formula & symmetry & case & experiment & functional & calculated minimum direct energy gap [eV] \\
\hline
BaAl$_2$SnO$_6$ & R32 & - & - & WC & 0.292 \\
ordered SnHf$_{0.5}$Ti$_{0.5}$O$_3$ & Fm$\bar{3}$m & - & - & TPSS & 1.787 \\
SiC & P3m1 & - & SiC (3C, F-43m): smallest direct gap 6.0 eV (298 K) & GW (G₀W₀@PBEsol) & 3.806 \\
Li2CdZnF6 & R3 & +2.4% uniaxial strain along [11-20] & - & HSE06@PBE & 6.247 \\